Computed values

formula & case & method & result \\
\hline
β-Si3N4(0001) with 6.0 F and 6.0 NH per nm² & Ta atom (bonded to 5 Cl, and to F of the surface) of intact adsorbed TaCl5, coverage 0.67 per nm² & r2SCAN+rVV10 & smallest bond length d(Ta–Cl) 2.24 Å; largest bonded Ta–Cl distance 2.34 Å; interatomic distance of the Ta-F bond (adsorbate to substrate) 2.39 Å; height relative to the topmost heavy atom of the surface before adsorption 2.4 Å \\
bare anatase-phase TiO$_{2}$ (101) substrate & Ta atom (bonded to 5 Cl, and to O of the surface) of intact adsorbed TaCl5, at a coverage of 0.86/nm² & r2SCAN+rVV10 & smallest bond length d(Ta–Cl) 2.30 Å; largest bonded Ta–Cl distance 2.48 Å; interatomic distance of the Ta-O bond (adsorbate to substrate) 1.99 Å; height relative to the topmost heavy atom of the surface before adsorption 2.0 Å \\